Simulation summary

At the r²SCAN+rVV10 level, the ligand transfer F* + HCl → Cl* + HF, which hands Cl to a top Hf atom (originally bonded to 5 F and 1 O) on amorphous HfO2 (6.7 F nm⁻²) (1.19 nm^2 surface supercell) (remark: one patch of a glass that a learned potential made; the surface is metastable, as it has a lower form) shows a Cl-Hf separation at the saddle point (bond formed in the reaction) of 2.72 Å, a H-F separation at the saddle point (bond formed in the reaction) of 1.34 Å, a r(H-Cl) at the TS, bond broken of 1.42 Å, a r(F-Hf) at the TS, bond broken of 2.07 Å and a ν_imag of the transition state (lower bound) of 257 cm⁻¹.
According to r²SCAN+rVV10, the ligand transfer F* + HCl → Cl* + HF, which hands Cl to the added Hf atom (originally bonded to 6 F) on HfF4(100) with a single HfF4 unit added (1.52 nm^2 surface supercell) has a Cl-Hf separation at the saddle point (bond formed in the reaction) of 2.65 Å, a H-F separation at the saddle point (bond formed in the reaction) of 1.27 Å, a r(H-Cl) at the TS, bond broken of 1.46 Å, a r(F-Hf) at the TS, bond broken of 2.05 Å and a ν_imag of the transition state (lower bound) of 315 cm⁻¹.